r2SCANh gives MgHgS2 [Cm] (+1% biaxial strain in the (001) plane) a computed smallest direct gap of 2.032 eV.
PET-OMAD-S (machine-learned potential) gives titanium niobium tantalum silicide (TiNb<sub>2</sub>TaSi<sub>4</sub>) [Pmm2] a formation energy of -0.46 eV/atom.
GGA-PBEsol predicts that Y<sub>3</sub>PdIn<sub>5</sub> intermetallic [P-62m] has a bulk modulus of 79 GPa.
r2SCAN meta-GGA predicts that Be2Sn2P3Sb [C2] (on the lattice of Be2Sn2P3As) has a shear modulus (Hill average) of 51.68 GPa, a Young's modulus (Hill average) of 130.1 GPa, a Poisson's ratio (Hill average) of 0.258, a longitudinal speed of sound in a polycrystal of 5.763 km/s and a transverse speed of sound in a polycrystal of 3.290 km/s.